Calculations on NiVO4 in Imma (+2.4% biaxial strain in the (001) plane, other dimensions held) with HSE06 hybrid DFT yield a theoretical band gap Eg of 1.4 eV. Calculations on B2S4Sr in R-3, no. 148 with r2SCAN meta-GGA yield a theoretical band gap Eg of 3.3 eV. With HSE06 hybrid DFT, we obtain for ordered Al0.25Ga0.75SnS in Pm, no. 6 (at 3 GPa) a theoretical band gap Eg of 0.0 eV. Calculations on Y2AuCu in Pmc21 (on the lattice of La2AuCu) with r2SCAN meta-GGA yield a theoretical band gap Eg of 0.0 eV. Calculations on GePdS2Se in C2/m, no. 12 (+0.75% biaxial strain in the (010) plane) with HLE17 yield a theoretical band gap Eg of 1.4 eV. With evGW0@PBEsol, we obtain for scheelite O4SrW (+3% shear strain between [001] and [100]) a theoretical band gap Eg of 7.1 eV. Calculations on Br5IMg2Mn in Cm, no. 8 (no spin) with vdW-DF2 yield a theoretical band gap Eg of 0.0 eV. With HSE06 hybrid DFT, we obtain for ordered Cu3Sn0.5Ge0.5 in P4/mmm, no. 123 a theoretical band gap Eg of 0.0 eV. With DD-RSH-CAM, we obtain for Ba2Cd2Cu2Te5 in P1, no. 1 (at 1.5 GPa) a theoretical band gap Eg of 1.7 eV. Calculations on CaRhIn in Pnma with r2SCAN meta-GGA yield a theoretical band gap Eg of 0.0 eV. With PBEsol+D3, we obtain for C6H16B2Cl4N2 in P-1, no. 2 a theoretical band gap Eg of 5.9 eV. With HSEsol, we obtain for Nb5Ge3 in I4/mcm (at 15 GPa) a theoretical band gap Eg of 0.0 eV. When Nb5Ge3 (I4/mcm) at ambient pressure is measured, the band gap is 0 eV (a metal, no gap).